First-principles data

With ωB97M-V//r2SCAN+rVV10, we obtain for the reaction O-[C3H9Si]* + HfCl4 → O-HfCl3* + [C3H9Si]Cl at a full inhibitor layer of (dimethylamino)trimethylsilane (bound by SiMe3(NMe2) + H* → SiC3H9* + C2H7N; 3.4 per nm²) on amorphous TiO2 with 4.1 OH per nm² (1.46 nm² cell) (remark: not checked against measurements; includes a rearrangement of the surface; one patch of a glass that a learned potential made) a reaction energy with the products still adsorbed, referenced to the separated reactants of -1.43 eV.

With RPBE//r2SCAN+rVV10, we obtain for the reaction O-H* + ZrCp(NMe2)3 → O-Zr(C5H5)(NMe2)2* + HNMe2 (first ligand exchange) on hydroxylated m-ZrO2(-111) (4.5 bridging OH nm⁻²) (lateral cell area of 1.33 nm²) (remark: not checked against measurements) a reaction energy after desorption of the gaseous product, relative to the separated reactants of 0.09 eV, an energy change from the separated reactants to the separated products, at the energetically preferred site found of -0.51 eV, an E_rxn with the gaseous product still adsorbed, relative to the separated reactants of 0.63 eV and an energy needed to release the adsorbed product into the gas phase of -0.54 eV.